Ti₆CN₅ [No. 187]
functional: PET-OMat-S (machine-learned potential)
elastic constant C44: 72.04 GPa
Poisson's ratio (Hill average): 0.271

In₃Ga₂P₃As₂ [No. 160]
functional: MACE-MPA-0 (machine-learned potential)
elastic constant C44: 23.45 GPa
Poisson's ratio (Hill average): 0.311
Vickers hardness (empirical estimate): 4.081 GPa
longitudinal speed of sound in a polycrystal: 4.562 km/s
transverse speed of sound in a polycrystal: 2.390 km/s
elastic Debye temperature: 270.4 K

Sc₃NiCu₂ [No. 123]
functional: PET-OMat-S (machine-learned potential)
elastic constant C44: 47.39 GPa
Poisson's ratio (Hill average): 0.329
longitudinal speed of sound in a polycrystal: 5.152 km/s
transverse speed of sound in a polycrystal: 2.600 km/s
elastic Debye temperature: 339.5 K

ZrMoN2 [P-6m2]
functional: PET-OMAD-S (machine-learned potential)
elastic constant C44: 133.0 GPa
Poisson's ratio (Hill average): 0.311
longitudinal speed of sound in a polycrystal: 7.218 km/s
transverse speed of sound in a polycrystal: 3.778 km/s
elastic Debye temperature: 571.4 K

KLi2VO4 [I-42m]
functional: SevenNet-l3i5 (machine-learned potential)
elastic constant C44: 27.40 GPa
Poisson's ratio (Hill average): 0.276
longitudinal speed of sound in a polycrystal: 5.720 km/s
transverse speed of sound in a polycrystal: 3.180 km/s
elastic Debye temperature: 446.1 K

LiAgAl2S4 [I-42m]
functional: vdW-DF2
elastic constant C44: 24.41 GPa
Poisson's ratio (Hill average): 0.308
longitudinal speed of sound in a polycrystal: 5.366 km/s
transverse speed of sound in a polycrystal: 2.827 km/s
elastic Debye temperature: 337.4 K

Hg₅Se₃Te₂ [No. 160]
functional: GGA-PBEsol
elastic constant C44: 11.97 GPa
Poisson's ratio (Hill average): 0.366
longitudinal speed of sound in a polycrystal: 2.853 km/s
transverse speed of sound in a polycrystal: 1.310 km/s
elastic Debye temperature: 139.8 K

Cd₂STe [No. 156]
functional: GGA-PBEsol
elastic constant C44: 11.88 GPa
Poisson's ratio (Hill average): 0.366
longitudinal speed of sound in a polycrystal: 3.518 km/s
transverse speed of sound in a polycrystal: 1.616 km/s
elastic Debye temperature: 175.8 K

Y2RuNi [P4/mmm]
functional: MACE-MPA-0 (machine-learned potential)
elastic constant C44: 39.03 GPa
Poisson's ratio (Hill average): 0.294
longitudinal speed of sound in a polycrystal: 4.585 km/s
transverse speed of sound in a polycrystal: 2.477 km/s
elastic Debye temperature: 304.2 K

Pb₈SSe₃Te₄ [No. 166]
functional: PET-MAD-S 1.6 (machine-learned potential)
elastic constant C44: 35.83 GPa
Poisson's ratio (Hill average): 0.287
longitudinal speed of sound in a polycrystal: 3.025 km/s
transverse speed of sound in a polycrystal: 1.652 km/s
elastic Debye temperature: 172.8 K

Rb6OPo2 [P-3m1]
functional: PET-MAD-S 1.6 (machine-learned potential)
elastic constant C44: 1.32 GPa
Poisson's ratio (Hill average): 0.355
longitudinal speed of sound in a polycrystal: 2.068 km/s
transverse speed of sound in a polycrystal: 0.981 km/s
elastic Debye temperature: 97.28 K

LuZn [No. 221], same cell size and shape as ScZn
functional: LDA
elastic constant C44: 79.35 GPa
Poisson's ratio (Hill average): 0.331
longitudinal speed of sound in a polycrystal: 4.072 km/s
transverse speed of sound in a polycrystal: 2.047 km/s
elastic Debye temperature: 264.6 K